Simulation summary

According to PBEsol ΔSCF on r2SCAN+rVV10 geometries, a C atom (bonded to 3 H and C; one of 3 alike) of intact adsorbed AlEt3 on (0001)-oriented 4H-SiC with a single OH attached to every outermost silicon atom (surface coverage 1.02 nm⁻²) (remark: not checked against measurements; an idealized termination) has a carbon 1s core-electron binding energy shift (ΔCEBE) relative to the C site bonded to 3 H and one C in gaseous Al(C2H5)3 of -1.65 eV.
According to CCSD(T)//ωB97X-D3(BJ), the gas-phase dissociation PbF2 → PbF + F (remark: not checked against measurements) has a bond dissociation energy D_0 of 4.48 eV.
At the DFT (r2SCAN) level, Si substituting for Hf neighboring an O monovacancy in ferroelectric orthorhombic HfO₂ (lowest-energy structure taken separately for each charge) (remark: not checked against measurements) shows a ΔV_rel (q = +2, EF = EV) of -2.5 Å3, a relaxation volume ΔV_rel of the +2 charge state, Fermi energy at the conduction band edge of 1.1 Å3, a linear strain dependence of the formation energy under in-plane biaxial tension on (001), defect charge +2, Fermi level pinned at the valence band edge of 46 meV/% and a strain derivative of the defect formation energy under uniaxial tension along [100], charge state +2, Fermi level at the VBM of -33 meV/%.
According to r2SCAN+rVV10, single Pb adatom on a free-standing pristine 1T-PtSe₂ monolayer (in its most strongly bound position) has an atom–sheet distance, measured from the sheet's mid-plane of 2.72 Å, a Pb Bader charge of 0.82 e, an atomic moment of lead by Hirshfeld analysis of 0.00 μB, a net magnetic moment (spin) of 0 μB, a nearest-neighbour Pb–Se distance of 2.76 Å and a nearest-neighbour Pb–Pt distance of 2.83 Å.
According to r2SCAN with semicore states, an In atom (bonded to 6 O at 2.08 to 2.43 Å) in amorphous InGaZnO4 of low density (5.53 g/cm³) (defect-free, quenched sample 3) (remark: such values missed their lab check, which had only other elements; a learned potential made the glass) has a quadrupole coupling constant C_Q of ¹¹⁵In of 307 MHz.
According to HSE06-D3(BJ)//r2SCAN+rVV10, the reaction O-H* + GeCl4 → O-GeCl3* + HCl on a-SiO₂ (4.1 OH/nm²) (1.45 nm² periodic slab model) (remark: r2SCAN+rVV10 missed its lab check on barriers; a higher saddle may lie on the way; one patch of a glass that a learned potential made; the adsorbed and transition states count from slightly different forms of the surface; the slab has a lower form) has an activation energy Ea referenced to the adsorbed state of 1.19 eV.
According to r2SCAN+rVV10, the reaction Br* + H* → HBr(g) (recombinative desorption) at two bonded surface atoms (Si-Br and Si-H) on otherwise hydrogen-covered silicon (110) surface (1.25 nm² simulation cell) (remark: not checked against measurements) has a reaction energy to the separated products of 3.17 eV, a reaction energy, final state = products on the surface before desorption of 2.81 eV and a desorption energy of the gaseous product of 0.36 eV.
According to transition-state theory on optB88-vdW//r2SCAN+rVV10, the reaction Ru(tmm)(CO)3 → Ru(tmm)(CO)2* + CO* (Ru(tmm)(CO)3 = tricarbonyl(trimethylenemethane)ruthenium) at a full inhibitor layer of butylphosphonic acid (bound by BuPO3H2 → PC4H10O3* + ½ H2; 5.7 per nm²), less one molecule per cell, on pristine Ru(0001) (cell footprint 1.57 nm², gas pressure set to 10 Pa) (remark: not checked against measurements; from a constrained structure, not a true saddle; the inhibitors move aside, over an unknown barrier; the reference layer relaxed to a lower form; with estimated vibrations) has a common logarithm of the forward reaction rate coefficient (per second, from the adsorbed state) at 250 °C of -23.8.
At the r2SCAN with semicore states level, the 12 In atoms in amorphous In-Ga oxide (In:Ga = 1:5) (defect-free, quenched sample 1) (remark: such values missed their lab check, which had only other elements; a learned potential made the glass) shows a mean absolute C_Q(¹¹⁵In) (all sites) of 262 MHz, an average absolute ¹¹⁵In NQCC (C_Q) across the 6 sites bonded to 5 O atoms of 284 MHz and an average absolute ¹¹⁵In NQCC (C_Q) across the 6 sites bonded to 6 O atoms of 240 MHz.
At the ωB97M-V//ωB97X-D3(BJ) level, the gas-phase ion-pair formation e⁻ + GaMe2(dmp) → GaMe(dmp)⁺ + CH3⁻ + e⁻ (dmp: 3-dimethylaminopropyl) (remark: not checked against measurements) shows a thermochemical threshold at 0 K of 7.97 eV.
According to PBE0-D3(BJ)//ωB97X-D3(BJ), OH⁻ formation from SiF(OH) by gas-phase DEA with loss of neutral SiF (remark: not checked against measurements) has a thermochemical threshold at 0 K of 3.74 eV.
According to hybrid DFT (HSE06), an O vacancy near the monoclinic-HfO₂(001)/amorphous-SiO₂ interface (in monoclinic HfO₂, 0.8 Å from interface 2, at a 2-Hf coordinated site) (remark: one site in one model) has a net magnetic moment (spin only) in charge state -2 of 0.00 μB, a minimum Hf–Hf distance across the vacancy (q = -2) of 3.05 Å and a Hirshfeld spin population of the most spin-polarized atom, Hf, charge state -2 of 0.12 μB.
At the optB88-vdW//rev-vdW-DF2 level, CH₃CH₂CH₃ adspecies on the Si termination of NiSi₂(111) (remark: the same calculation in rev-vdW-DF2 missed its lab check on binding energies) shows a ΔG of adsorption at 200 °C and a pressure of 10 Pa, harmonic adsorbate model of 0.72 eV, a ΔG of adsorption at 300 °C and a pressure of 10 Pa, harmonic adsorbate model of 0.93 eV and a ΔG of adsorption at 400 °C and a pressure of 10 Pa, harmonic adsorbate model of 1.14 eV.
At the rev-vdW-DF2//r2SCAN+rVV10 level, the reaction Ru(CO)3(tmm·H)* + H2 → RuH(CO)3(tmm·H)* + H* (with that H on an atom that held the fragment, and then RuC7H8O3 leaves to the gas) on amorphous TiO2 with 4.1 OH per nm², carrying the product of O-H* + Ru(tmm)(CO)3 → O-Ru(CO)3(tmm·H)* (1.46 nm² cell) (remark: not checked against measurements; a lower path may exist; one patch of a glass that a learned potential made) shows an activation energy Ea referenced to the adsorbed state of 1.20 eV and an ETS − E(separated reactants) of 1.16 eV.
According to HISS, F_i in a-In-Ga-Zn-O (In:Ga:Zn = 3:1:2) (fluoride site at q = -1, F–In bond lengths 2.09, 2.30 and 2.56 Å, EF at the CBM, referenced to ½F₂) (remark: a learned potential made the glass; not checked against measurements; one site in one model) has a formation energy in charge state -1 of -3.38 eV.
At the TASK on r2SCAN geometries level, the 4H polytype of SiC (P6₃mc) with boron substituted for 2.08% of its silicon atoms (1.0×10²¹ dopants per cm³) (periodically repeated neutral dopants, h site coordinated by 4 C, r2SCAN lattice constants of the pristine host, site symmetry 3m, no SOC) (remark: not checked against measurements; another form is close in energy, and other methods may prefer it) shows a dopant-induced VB edge shift (host-core reference) of 0.120 eV, a spectral weight retained by the valence band edge of 96 %, a B contribution to the valence band maximum of 1.1 %, a ΔE_CBM (doped minus undoped, host cores aligned) of 0.088 eV, a Bloch spectral weight of the CB edge of 99 % and a B contribution to the conduction band minimum of 0.2 %.
At the hybrid DFT (HSE06) level, a vacancy of As next to interstitial H in zinc-blende GaAs in F-43m (charge +1, spin 1/2, about Cs symmetry, nucleus: As with 4 Ga at 2.44 to 2.48 Å, 2.48 Å from the atom with the most spin, mean of 2 alike) (remark: this charge is never the stable one; the isotropic part lacks core polarization; in a test radical the isotropic part was over 25% off the all-electron value) shows an isotropic part of the ⁷⁵As hyperfine interaction of 68.6 MHz and an axial hyperfine interaction parameter b for ⁷⁵As (where A∥ = a + 2b) of 11.6 MHz.
According to hybrid DFT (HSE06), free-standing single layer of 1T-ZrS₂ with one adsorbed potassium atom (remark: depends on the cell's size; not checked against measurements) has a ΔHf(q = 0) vs bcc K of -1.82 eV.
According to binary-encounter-Bethe (BEB) theory on Hartree-Fock orbitals with an ωB97M-V threshold, gaseous W(C6H6)2 (name: bis(benzene)tungsten) (remark: not checked against measurements; Hartree-Fock's electronic state may differ from DFT's) has a Maxwellian electron-impact ionization rate coefficient at Te = 2 eV of 1.1e-14 m³/s, a Maxwellian electron-impact ionization rate coefficient at Te = 3 eV of 3.7e-14 m³/s, a Maxwellian electron-impact ionization rate coefficient at Te = 5 eV of 1.2e-13 m³/s and a Maxwellian electron-impact ionization rate coefficient at Te = 10 eV of 3.8e-13 m³/s.
At the PBEsol on r2SCAN geometries level, the antiphase boundary on (110) in BAs in F-43m (after sliding sideways from the ideal structure, under 3% tensile strain along the plane's normal, counting the work against that constant stress) (remark: not checked against measurements) shows a fault energy per unit area of 275 mJ/m².
According to harmonic transition-state theory on RPBE//rev-vdW-DF2, the reaction C6H6* → cyclo[CCHCHCHCHCH]* + H* on Si-terminated C49-TiSi2(021) (axes a < c < b) (remark: the reactant is unbound in this method, so this means little) has a log10 of the forward rate constant in s⁻¹ at 200 °C of -1.9, a log10 of the forward rate constant in s⁻¹ at 300 °C of 0.6 and a log10 of the forward rate constant in s⁻¹ at 400 °C of 2.3.
At the HSE06 on r2SCAN geometries level, an O atom (bonded to 4 In; 3.40 Å from the defect) at an O vacancy (charge 0; the missing O was bonded to 3 In; nearest metals In at 1.5 Å, In at 1.8 Å, In at 3.0 Å, In at 3.6 Å and In at 3.7 Å) in amorphous In2O3 (remark: such values missed their lab check; a learned potential made the glass) shows a ¹⁷O quadrupole coupling constant (C_Q) of -4.01 MHz.
According to harmonic transition-state theory on r2SCAN+rVV10//rev-vdW-DF2, the reaction Al(CH3)3Cl* → Al(CH3)3* + Cl* on Mo(111) (remark: the same calculation in rev-vdW-DF2 missed its lab check on barriers; no saddle, as the path falls straight to the products) has a log10 of the forward rate constant in s⁻¹ at 200 °C of 11.5, a log10 of the forward rate constant in s⁻¹ at 300 °C of 11.6, a log10 of the forward rate constant in s⁻¹ at 400 °C of 11.6 and a 300 °C reverse rate constant per site at unit coverages, log10(k/s⁻¹) of -4.2.
At the HSE06-D3(BJ)//r2SCAN+rVV10 level, the reaction Ge-H* + SiH3Cl → Ge-SiH3* + HCl on Ge(100)-(2×1), with one H on each dimer atom (1.28 nm² cell) (remark: r2SCAN+rVV10 missed its lab check on barriers) shows an activation energy Ea referenced to the adsorbed state of 1.72 eV and an ETS − E(separated reactants) of 1.32 eV.